Simulation summary

Calculations on Ag1 Co1 I4 (C2) with PBEsol yield a largest local spin magnetic moment μ_spin of 2.180 μB.

Calculations on Mo3 Ta2 (I4/mmm) with LDA yield a cell volume per atom of 15.9 Å^3/atom.

With r2SCAN-L, we obtain for Co5 Mo2 Rh1 (Amm2) (ε_biax = +3% in the (010) plane) a magnetization M of 0.37 μB/atom.

With PBEsol, we obtain for Ca3HfTiMnO9 (P3m1) (remark: doubtful) a harmonic mean of the directional hole effective masses of 3.212 m_0.

With LDA, we obtain for Cs2SiCl5Br (I4mm) a harmonic mean of the directional hole effective masses of 1.524 m_0.

With HSE06, we obtain for C6 Hf1 Si4 Zr1 (Cm) a calculated band gap E_g of 1.19 eV.

With r2SCAN+rVV10, we obtain for Sc4PAsBi2 (P2/m) a density of states within about 0.2 eV of the Fermi energy of 0.213 states/eV per atom.

With PET-OMat-S (machine-learned potential), we obtain for In1 P1 S1 Te2 (Imm2) (pressurized to 1 GPa) (remark: doubtful: it relaxed to a cell whose proportions differ from the given one's by over 8%) a cell volume per atom of 25.5 Å^3/atom.

With PET-OMat-S (machine-learned potential), we obtain for Al1 Ir1 Mo1 Rh1 (Pmmm) a frequency of the lowest Γ-point optical mode (negative values denote imaginary frequencies) of -74.88 cm^-1.

Calculations on Y4PdAu2Zn (R-3m) (+1% uniaxial strain along [11-20]) with HSE06 yield a calculated band gap E_g of 0.00 eV.

Calculations on La2FePdGe4 (Amm2) (spins ferromagnetic) with PBEsol yield a density of states within about 0.4 eV of the Fermi energy of 0.714 states/eV per atom, a spin polarization around the Fermi energy of -22.95 % and a largest local spin magnetic moment μ_spin of 0.846 μB.

With r2SCAN, we obtain for Co6 Ga1 Mn5 (Cmmm) a cell volume per atom of 11.4 Å^3/atom.